First-principles data

crystal, symmetry, case, theory, remark, CBM effective mass [mₑ]
ordered As2S1.5Te1.5, Cm, "isolated sheet, 1L nanosheet", r2SCAN+D3(BJ), doubtful, 0.32
SnPbHgO2Cl2, Cm, -, revTPSS, -, 0.54
Ge2Bi2S5, P-3m1, -, rVV10, -, 0.22
Cs2KI3, P-3m1, -, EV93, -, 0.38
AsSb2P3, Cm, -, r2SCAN+D3(BJ), doubtful: the gap is so narrow that the bands may be inverted, 0.23
ScInLa2Se6, Pm, -, rev-vdW-DF2, doubtful, 0.32
YGaI4, C2/m, "isolated sheet, 1L nanosheet", rVV10, doubtful, 0.68
FrCsAu6Se4, C2/m, -, GAM, -, 0.48
Cs2Ni3Te4, Fmmm, -, PBEsol, doubtful: the gap is so narrow that the bands may be inverted, 0.76
magnesium boron nitride, P4/mmm, -, optB88-vdW, doubtful: the gap is so narrow that the bands may be inverted, 0.27
Rb2PdCl3I, Amm2, -, r2SCAN+rVV10, -, 0.79
Ba2ZnNAs, P2_1/m, -, PBEsol, doubtful, 0.63
YCuOS, P4/nmm, -, HSE06, -, 0.34
Mg2SnGeO6, C2/m, -, r²SCAN, -, 0.29
Rb2CdZn2O4, C2/m, -, r²SCAN, -, 0.33
ordered MoSe1.5Te0.5, C2/m, "isolated sheet, N = 2 layers", optB88-vdW, -, 0.68